DFT results

Q: What does r2SCAN give for Er<sub>2</sub>O<sub>2</sub>Se in P-3m1, no. 164 (at T = 600 K)?
A: The ω at 50% κ<sub>ph</sub> accumulation is 81 1/cm and the ω at 90% κ<sub>ph</sub> accumulation is 144 1/cm.

Task: estimate the r2SCAN result for PtIn2 in Fm-3m.
Answer: density of states at the Fermi level with spin-orbit coupling 0.37 per eV per atom

Q: What does r2SCAN + SOC give for free holes in In<sub>2</sub>SiS<sub>3</sub> in P-1, no. 2 (remark: The undoped crystal's own electrons and holes change the coefficient by 10 μV/K or more up to 10¹⁸ per cm³ at 900 K, and the second set's often at heavier doping and lower temperature too. Those values hang on the gap, and on giving electrons and holes the same relaxation time. r2SCAN usually makes a gap too narrow. HSE06 gives these bands a gap of 1.02 eV)?
A: The S at carrier concentration 1e+18 cm⁻³ and T = 300 K is 460 uV/K, the S at carrier concentration 1e+19 cm⁻³ and T = 300 K is 263 uV/K, the S at carrier concentration 1e+20 cm⁻³ and T = 300 K is 89 uV/K and the S at carrier concentration 1e+21 cm⁻³ and T = 300 K is 18 uV/K.

Q: What does r2SCAN + SOC give for MgSb<sub>2</sub>Se<sub>4</sub> in C2/m, no. 12 (remark: The undoped crystal's own electrons and holes change the coefficient by 10 μV/K or more up to 10¹⁸ per cm³ at 900 K, and the second set's often at heavier doping and lower temperature too. Those values hang on the gap, and on giving electrons and holes the same relaxation time. r2SCAN usually makes a gap too narrow. HSE06 gives these bands a gap of 1.21 eV)?
A: The undoped thermopower at 600 K with ∇T along the direction of best electrical conduction is -721 uV/K, the undoped thermopower at 900 K with ∇T along the direction of best electrical conduction is -485 uV/K, the undoped Seebeck coefficient along the second-best conducting direction at 600 K is -98 uV/K, the undoped Seebeck coefficient along the second-best conducting direction at 900 K is -61 uV/K, the Seebeck coefficient α without doping (third most conductive axis, T = 600 K) is 188 uV/K and the Seebeck coefficient α without doping (third most conductive axis, T = 900 K) is 146 uV/K.

Task: estimate the r2SCAN+rVV10 result for AlGaAg<sub>2</sub>Se<sub>4</sub> in I-4, no. 82.
Answer: maximum phonon frequency 373 1/cm, highest zone-center longitudinal optical phonon frequency 373 1/cm, ⟨ω<sub>ph</sub>⟩ 156 1/cm, Debye temperature from the first moment of the phonon density of states 300 K, maximum phonon gap 83 1/cm and zero-point energy 29.1 meV/atom

Q: What does r2SCAN give for CaMg2Au4 in I4/mmm?
A: The λ is 0.28, the proportion of the total e-ph coupling strength λ carried by the three lowest-lying branches is 31 %, the superconducting T<sub>c</sub> is 0.00 K, the anisotropic superconducting transition temperature is 0.00 K, the Sommerfeld constant γ including the electron-phonon factor (1 + λ) is 6.0 mJ/(K² mol of formula units) and the sum of the spin-up and spin-down DOS at the Fermi energy is 0.29 per eV per atom.

Q: What does r2SCAN give for Rb<sub>3</sub>ErP<sub>2</sub>O<sub>8</sub> in P-3m1, no. 164 (remark: has imaginary modes; without LO-TO splitting)?
A: The highest phonon wavenumber at q = 0 (without LO–TO splitting) is 1148 1/cm.

Q: What does r2SCAN give for BaPdTeO6 in P312?
A: The largest component of the Pockels tensor is 1.23 pm/V, the (n³r)_max is 13.1 pm/V and the largest electro-optic n³r normalised to the permittivity along the field is 1.15 pm/V.

Q: What does r2SCAN give for Cu3Au-type Ir<sub>3</sub>Sc (remark: without LO-TO splitting)?
A: The highest phonon wavenumber at q = 0 (without LO–TO splitting) is 259 1/cm.

Q: What does r2SCAN give for CoTi<sub>2</sub> in Fd-3m, no. 227 (remark: has imaginary modes; without LO-TO splitting)?
A: The highest phonon wavenumber at q = 0 (without LO–TO splitting) is 302 1/cm.

Task: estimate the r2SCAN+U result for CrAlGa<sub>2</sub>O<sub>6</sub> in R3, no. 146.
Answer: c<sub>v</sub> at 298 K 0.558 J/(g K)

Task: estimate the r2SCAN result for IrSbP in P21/c.
Answer: P a-axis RMS displacement at 298 K 0.059 Å, rms displacement u<sub>rms</sub> of P along [010] at T = 298 K 0.058 Å and root-mean-square displacement of phosphorus along the c axis at 298 K 0.058 Å